DFT results

compound & symmetry & functional & result \\
\hline
orthorhombic Zn5In & Cmmm, No. 65 & r2SCAN & interband ε2 (0.5 eV) 49; interband ε2 (0.75 eV) 18; interband ε2 (1 eV) 6.8; interband ε2 (1.25 eV) 3.5; interband ε2 (1.5 eV) 2.2; interband ε2 (2 eV) 6.4 \\
orthorhombic SrNiCu3 & Cmcm, No. 63 & r2SCAN & interband ε2 (0.5 eV) 89; interband ε2 (0.75 eV) 62; interband ε2 (1 eV) 42; interband ε2 (1.25 eV) 25; interband ε2 (1.5 eV) 21; interband ε2 (2 eV) 15 \\
orthorhombic TaPd6Cu5 & Cmmm, No. 65 & r2SCAN & interband ε2 (0.5 eV) 52; interband ε2 (0.75 eV) 36; interband ε2 (1 eV) 29; interband ε2 (1.25 eV) 39; interband ε2 (1.5 eV) 41; interband ε2 (2 eV) 28 \\
tetragonal Ti2CrAg & P4/mmm, No. 123 & r2SCAN & interband ε2 (3 eV) 16; interband ε2 (5 eV) 6.3 \\
monoclinic Sn4PTe2Se & P2/m, No. 10 & r2SCAN+rVV10 & interband ε2 (3 eV) 16; interband ε2 (5 eV) 3.6 \\
Sc4RhCu2Ag & R-3m & r2SCAN & interband ε2 (3 eV) 7.7; interband ε2 (5 eV) 8.9 \\
hexagonal Sc2NiAl3 & P6_3/mmc, No. 194 & r2SCAN & interband ε2 (0.5 eV) 74; interband ε2 (0.75 eV) 47; interband ε2 (1 eV) 30; interband ε2 (1.25 eV) 24; interband ε2 (1.5 eV) 23; interband ε2 (2 eV) 22 \\
trigonal LaAgAu2Al2 & P-3m1, No. 164 & r2SCAN & interband ε2 (0.5 eV) 46; interband ε2 (0.75 eV) 50; interband ε2 (1 eV) 25; interband ε2 (1.25 eV) 19; interband ε2 (1.5 eV) 19; interband ε2 (2 eV) 15 \\
tetragonal Ba2Pd4In3Sn & P-4m2, No. 115 & r2SCAN & interband ε2 (3 eV) 6.1; interband ε2 (5 eV) 4.6 \\
tetragonal LaMg2In2 & P4/nmm, No. 129 & r2SCAN & interband ε2 (0.5 eV) 54; interband ε2 (0.75 eV) 39; interband ε2 (1 eV) 30; interband ε2 (1.25 eV) 27; interband ε2 (1.5 eV) 26; interband ε2 (2 eV) 22 \\
orthorhombic Nb4V2Si5 & Ibam, No. 72 & r2SCAN & interband ε2 (0.5 eV) 80; interband ε2 (0.75 eV) 53; interband ε2 (1 eV) 36; interband ε2 (1.25 eV) 31; interband ε2 (1.5 eV) 23; interband ε2 (2 eV) 19 \\
tetragonal TmPd2Si2 & I4/mmm, No. 139 & r2SCAN & interband ε2 (3 eV) 7.6; interband ε2 (5 eV) 7.7 \\
trigonal ZrPd3In2 & P-3m1, No. 164 & r2SCAN & interband ε2 (0.5 eV) 72; interband ε2 (0.75 eV) 42; interband ε2 (1 eV) 32; interband ε2 (1.25 eV) 23; interband ε2 (1.5 eV) 15; interband ε2 (2 eV) 14 \\
Y2AuZn & P4/mmm & r2SCAN & interband ε2 (3 eV) 10; interband ε2 (5 eV) 4.9 \\
monoclinic CuSc6S5 & C2/m, No. 12 & r2SCAN & interband ε2 (3 eV) 4.2; interband ε2 (5 eV) 6.4 \\
monoclinic Ba2In2Sn2As & C2/m, No. 12 & r2SCAN & interband ε2 (3 eV) 13; interband ε2 (5 eV) 5.4 \\
monoclinic Sr2Pd3Sn2 & C2/m, No. 12 & r2SCAN & interband ε2 (3 eV) 10; interband ε2 (5 eV) 4.2 \\
rhombohedral CaTa4Se8 & R-3m, No. 166 & r2SCAN & interband ε2 (3 eV) 2.6; interband ε2 (5 eV) 8.2 \\
rhombohedral Sc4Pt3Sn & R-3m, No. 166 & r2SCAN & interband ε2 (3 eV) 10; interband ε2 (5 eV) 13 \\
tetragonal Ta3V2Ru & P4/mmm, No. 123 & r2SCAN & interband ε2 (3 eV) 19; interband ε2 (5 eV) 14 \\
In3Ga12Al & P4/mmm & r2SCAN & interband ε2 (0.5 eV) 265; interband ε2 (0.75 eV) 142; interband ε2 (1 eV) 90; interband ε2 (1.25 eV) 65; interband ε2 (1.5 eV) 49; interband ε2 (2 eV) 22 \\
Nb12ZnGa3 & Pmmm & r2SCAN & interband ε2 (3 eV) 22; interband ε2 (5 eV) 10 \\
cubic DyCu3Mn4O12 & Im-3, No. 204 & r2SCAN+U & interband ε2 (3 eV) 6.1; interband ε2 (5 eV) 6.2 \\
LaYCuGa & F-43m & r2SCAN & interband ε2 (3 eV) 14; interband ε2 (5 eV) 8.7 \\
tetragonal Ti4Co5Al & P4/mmm, No. 123 & r2SCAN & interband ε2 (3 eV) 26; interband ε2 (5 eV) 10 \\
orthorhombic Ta3W2Mo3 & Pmmm, No. 47 & r2SCAN & interband ε2 (3 eV) 21; interband ε2 (5 eV) 21 \\
tetragonal Cu12ZnAl3 & P4/mmm, No. 123 & r2SCAN & interband ε2 (3 eV) 11; interband ε2 (5 eV) 6.4 \\
tetragonal DyRh2B2C & I4/mmm, No. 139 & r2SCAN & interband ε2 (0.5 eV) 22; interband ε2 (0.75 eV) 25; interband ε2 (1 eV) 26; interband ε2 (1.25 eV) 22; interband ε2 (1.5 eV) 19; interband ε2 (2 eV) 17 \\
hexagonal FeCoSi & P-62m, No. 189 & r2SCAN & interband ε2 (3 eV) 15; interband ε2 (5 eV) 8.6 \\
tetragonal LaRu2Sn2 & I4/mmm, No. 139 & r2SCAN & interband ε2 (0.5 eV) 31; interband ε2 (0.75 eV) 24; interband ε2 (1 eV) 16; interband ε2 (1.25 eV) 15; interband ε2 (1.5 eV) 20; interband ε2 (2 eV) 15 \\
cubic TaTc & Pm-3m, No. 221 & r2SCAN & interband ε2 (3 eV) 27; interband ε2 (5 eV) 19 \\
Ti3Nb3Si2 & R32 & r2SCAN & interband ε2 (3 eV) 19; interband ε2 (5 eV) 8.6 \\